{"formula": "BSi2Sb", "sg": "I-42d", "xc": "PBEsol", "incompressibility [GPa]": 97}
{"formula": "trigonal RbScGeCl6", "sg": "No. 149", "xc": "MACE-MPA-0 (machine-learned potential)", "incompressibility [GPa]": 13}
{"formula": "orthorhombic niobium tungsten titanium silicide Nb2WTiSi4", "sg": "No. 25", "xc": "MACE-MPA-0 (machine-learned potential)", "remark": "doubtful: it relaxed to a cell whose proportions differ from the given one's by over 8%", "incompressibility [GPa]": 132}
{"formula": "Pt6ZnSb", "sg": "Fm-3m", "xc": "PET-OMat-S (machine-learned potential)", "incompressibility [GPa]": 194}
{"formula": "tetragonal Ag2CuGeS4", "sg": "No. 82", "xc": "PBEsol", "incompressibility [GPa]": 76}
{"formula": "TaTiMo10", "sg": "P-1", "xc": "PET-MAD-S 1.6 (machine-learned potential)", "incompressibility [GPa]": 184}
{"formula": "hexagonal titanium tantalum niobium nitride TiTaNb4N6", "sg": "No. 187", "xc": "PBEsol", "incompressibility [GPa]": 337}
{"formula": "cubic calcium cadmium fluoride CaCd3F8", "sg": "No. 221", "xc": "r²SCAN", "incompressibility [GPa]": 108}
{"formula": "tetragonal Al2CTe", "sg": "No. 122", "xc": "PBEsol", "incompressibility [GPa]": 94}
{"formula": "tetragonal ScZrSi2Bi2", "sg": "No. 99", "xc": "HSE06", "incompressibility [GPa]": 85}
{"formula": "LaPdSi", "sg": "P63/mmc", "xc": "N12", "incompressibility [GPa]": 103}
{"formula": "monoclinic intermetallic Fe5Ru", "sg": "No. 12", "xc": "PBEsol", "incompressibility [GPa]": 218}